Simulation summary

| Crystal | Symmetry | System | Functional | Remark | DOS near EF (about ±0.2 eV) [states/eV per atom] |
|---|---|---|---|---|---|
| hexagonal Al3CuIr2Hf3 | P-62m | (10-10) face, 18.6-Å-thick slab | HSE | - | 0.272 |
| NiCoLaP2 | - | thin film exposing the (100) face, approximately 8 Å thick, with Y on the outermost La sites | GGA-PBEsol | - | 0.634 |
| hexagonal Hf4C2SbAs | P-6m2 | (11-20) face, 6.7-Å-thick slab | r2SCAN+D3(BJ)-ATM | - | 0.505 |
| rhombohedral BiSnNi | R-3m | (11-20) face, 8.5-Å-thick slab | r²SCAN | doubtful | 0.450 |
| CaMg5Ag2 | Immm | - | AM05 | - | 0.485 |
| tetragonal MnTaTi2 | P4/mmm | (110) face, 4.2-Å-thick slab | TM | - | 1.191 |
| monoclinic RhNb2S6 | C2/m | two-dimensional crystal, 1L | r2SCAN+D3(BJ) | - | 0.229 |
| Ga3RhY2 | - | thin film exposing the (10-10) face, approximately 14 Å thick, indexed in the unit cell of the ordered structure | mBEEF | - | 0.439 |